First-principles data

| crystal | symmetry | functional | result |
|---|---|---|---|
| AlGaZr₄C₂ | P6̄m2 | DFT (r2SCAN) | imaginary part of the interband dielectric function at 0.5 eV 26; imaginary part of the interband dielectric function at 0.75 eV 21; imaginary part of the interband dielectric function at 1 eV 21; imaginary part of the interband dielectric function at 1.25 eV 16; imaginary part of the interband dielectric function at 1.5 eV 22; imaginary part of the interband dielectric function at 2 eV 16 |
| Mn₂Ba₂CsH₁₁ | I4/mmm | DFT (r2SCAN) | cell volume per atom 15.8 A^3/atom |
| PtTl₂S₂ | Pbam | DFT (r2SCAN) | E_form -0.46 eV per atom |
| C₁₉H₁₄NP | P1̄ | r2SCAN+rVV10 | theoretical direct gap Eg^dir 2.93 eV |
| NpIr5P2 | Immm | DFT (r2SCAN) | EFG Vzz (P) 6.36 ×10²¹ V/m²; quadrupole asymmetry parameter for phosphorus 0.19 |
| Ga₄RhNi₃ | I4/mmm | DFT (r2SCAN) | cell volume per atom 12.4 A^3/atom |
| Au2ZnGa2 | P63/mmc | DFT (r2SCAN) | volume-normalized absorption cross section of a small nanosphere in water (400–700 nm) 12 μm²/μm³; volume-normalized absorption cross section of a small nanosphere in water (700–1350 nm) 4.3 μm²/μm³ |
| Al₃CuIrNiZr₃ | P6̄ | DFT (r2SCAN) | 11 component of the elastic stiffness tensor in Voigt notation 243 GPa; 12 component of the elastic stiffness tensor in Voigt notation 76.1 GPa; 13 component of the elastic stiffness tensor in Voigt notation 130 GPa; 33 component of the elastic stiffness tensor in Voigt notation 188 GPa; 44 component of the elastic stiffness tensor in Voigt notation 105 GPa |
| C₂₄H₂₀FeN₁₀O₂ | P1̄ | r2SCAN+rVV10 | electron effective mass me* at 19° to [11̄1̄] 5.6 m_e; electron effective mass me* at 19° to [110] 17 m_e; electron effective mass me* at 24° to [101] 27 m_e |
| Ba₅Si₆ | Cmmm | DFT (r2SCAN) | unscreened Drude ħω_p 2.39 eV; lowest unscreened intraband plasma energy over electric-field directions 1.23 eV; lowest plasmon energy 10.93 eV; solar absorptivity of the opaque material 59 %; VLT (10 nm film) 42 %; hyperbolic spectral bandwidth Δ(ħω) 0.00 eV |
| RuLa₃Sr | Pm3̄m | DFT (r2SCAN) | N_4d(EF) of Sr in states/(eV·Sr atom) 0.48; N_5d(EF) of La in states/(eV·La atom) 0.88; N_4f(EF) of La in states/(eV·La atom) 0.076; N_4d(EF) of Ru in states/(eV·Ru atom) 0.14 |
| CoAgCsCl₄ | P2₁/m | r2SCAN+U+rVV10 | shortest Co–Cl bond length 2.25 angstrom; shortest Ag–Cl bond length 2.55 angstrom; shortest Cs–Cl bond length 3.32 angstrom |